PBEsol run on SiC: 4H-SiC with 2 N and 1 O added, and 1 C and 1 Si removed, in charge state −1, structure 0ed1e1 finished: energy relative to the initial configuration = -4.08 eV
DFT-r2SCAN run on structure no. 526931 of silicon in the −2 charge state, with addition of 1 lithium and 1 hydrogen and removal of 1 silicon atom(s) finished: energy relative to the initial configuration = -0.44 eV
PBEsol run on HfO2: monoclinic HfO2 with 3 H added, in charge state +1, structure a3944b finished: energy relative to the initial configuration = -1.08 eV
PBEsol run on Ge: germanium with 2 O and 1 Si added, structure 54a214 finished: energy relative to the initial configuration = -0.72 eV
DFT-r2SCAN run on AlN: AlN with 1 Ge added, and 1 Al and 2 N removed, in charge state −1, structure 2dd49e finished: energy relative to the initial configuration = -1.04 eV
PBEsol run on SiO2: α-quartz with 1 F, 1 N and 3 H added, in charge state −1, structure ea31f5 finished: energy relative to the initial configuration = -0.07 eV
PBEsol run on GaN: the GaN(10−10) surface with 2 N and 4 H added, structure 8ad14e finished: energy relative to the initial configuration = -0.57 eV
PBEsol run on TiN: the TiN(001) surface with 1 N and 4 O added, structure fa8ba9 finished: energy relative to the initial configuration = -5.69 eV
PBEsol run on InP: InP with 3 P removed, in charge state +1, structure 7316fd finished: energy relative to the initial configuration = -0.26 eV
PBEsol run on MoS2: monolayer MoS2 with 1 Ni and 3 O added, structure 1c6d2d finished: energy relative to the initial configuration = -3.67 eV
PBEsol run on Al2O3: the α-Al2O3(0001) surface with 2 F and 2 H added, structure 9bb32c finished: energy relative to the initial configuration = 0.28 eV
PBEsol run on C: diamond with 1 S, 2 Si and 1 H added, and 3 C removed, in charge state −1, structure d32ae6 finished: energy relative to the initial configuration = -1.24 eV
DFT-r2SCAN run on WSe2: monolayer WSe2 with 2 O added and 1 Se removed, structure e770d3 finished: energy relative to the initial configuration = 0.18 eV
PBEsol run on In2O3: In2O3 with 4 F added and 1 O removed, in charge state −1, structure 7014cb finished: energy relative to the initial configuration = 0.32 eV